compound & system & theory & remark & result \\
\hline
AlCl_ads → Al_ads + Cl_ads on the (211) surface of rhodium & - & rev-vdW-DF2 & this method puts whole depositions too far uphill & reaction energy (each species adsorbed separately) -0.08 eV \\
reaction Ti(C6H6)* → Ti(cyclo[CCHCHCHCHCH])* + H* on Si-terminated C49-TiSi2(021) (axes a < c < b) & - & r2SCAN+rVV10//rev-vdW-DF2 & this method puts whole depositions too far uphill & reaction energy (each species adsorbed separately) 0.36 eV \\
bare monoclinic HfO2(001) & etch step SF4(g) → F (on 1 Hf) + F (on 2 Hf) + SF2 (on 1 O) (SF4 breaking its S-F bond), 1.06 nm² cell & rev-vdW-DF2//r2SCAN+rVV10 & not checked against measurements; the surface is metastable, as it has a lower form & reaction energy (from the separated reactants to the product) -4.42 eV \\
the reaction NH* → H* + N* on Ni(111) & - & rev-vdW-DF2 & not checked against measurements & reaction energy (each species adsorbed separately) 0.29 eV \\
the reaction Mo(N(CH3)2)2N* + H* → Mo(N(CH3)2)N* + HN(CH3)2* on Mo/N-terminated β-Mo2N(001) & - & rev-vdW-DF2 & this method puts whole depositions too far uphill & reaction energy (each species adsorbed separately) 0.75 eV \\
Si$_{0.75}$Ge$_{0.25}$(001) 2×1 surface with spectator H adatoms away from the reaction site, its in-plane lattice fixed to that of Si (−1.0% strain) & reaction Cl* + H* → HCl(g) (recombinative desorption) at the two atoms of one dimer (Ge-Cl and Ge-H), surface supercell of 2.36 nm² & HSE06-D3(BJ)//r2SCAN+rVV10 & not checked against measurements; one random arrangement of the alloy & reaction energy (to the separated products) 2.15 eV; reaction energy (to the adsorbed products, before desorption) 1.81 eV; desorption energy of the gaseous product 0.33 eV \\
reaction Al(CH3CH(CH2)CH3)(N(CH3)2)* → Al(N(CH3)2)* + CH3CH(CH2)CH3* on Al-terminated Al3Ta(110) & - & optB88-vdW//rev-vdW-DF2 & this method puts whole depositions too far uphill & reaction energy (each species adsorbed separately) 0.83 eV \\
Ru (0001), bare & reaction Hf(OtBu)4 → Hf(OtBu)3* + OtBu* (Hf(OtBu)4 = tetrakis(tert-butoxo)hafnium) at a full inhibitor layer of acetylacetone (enol) (bound by Hacac → C5H7O2* + ½ H2; 2.5 per nm²), supercell area of 1.57 nm² & optB88-vdW//r2SCAN+rVV10 & not checked against measurements; the inhibitors move aside, over an unknown barrier & reaction energy (from the separated reactants to the adsorbed products) -0.16 eV \\
*BH$_2$Cl → *BHCl + *H over Mo(110) & - & r2SCAN+rVV10//rev-vdW-DF2 & not checked against measurements & reaction energy (each species adsorbed separately) -0.08 eV \\
amorphous ZrO2 & reaction Zr-O + NH3 → Zr-NH2 + H-O of one molecule with one Zr-O bond, at one 2.02 Å bond picked as typical, with the attacked Zr bonded to 7 O, and the leaving O to 3 Zr at angles of 107° and 145° to the bond & r2SCAN on r2SCAN+rVV10 geometries & the same calculation in r2SCAN+rVV10 missed its lab check on reaction energies; a learned potential made the glass; other bonds change too; the search is unsure in glasses with a metal; the attacked bond doesn't fully break & reaction energy (from the free gas and the empty glass, negative if favourable) 2.05 eV \\
clean Si(001)-2×1, strained by +3.0% in its plane, with its top layer of Sb & reaction 2 Sb (top layer) → Sb2(g) + a dimer vacancy (desorption of a group V dimer) at the two atoms of one dimer (bare Sb and bare Sb), 2.51 nm² cell & RPBE//r2SCAN+rVV10 & not checked against measurements; for the first to leave a perfect terrace & reaction energy (to the separated products) 4.23 eV \\
(2×1)-reconstructed Si(100) with each dimer capped by one NH$_2$ and one H (NH$_2$ groups all on the same side of the row) & reaction Si-H* + aniline → Si-NHPh* + H2, supercell area of 1.18 nm² & rev-vdW-DF2//r2SCAN+rVV10 & not checked against measurements & reaction energy (from the separated reactants to the adsorbed products) -0.56 eV; reaction energy (from the separated reactants to the separated products) -0.52 eV; desorption energy of the gaseous product 0.03 eV \\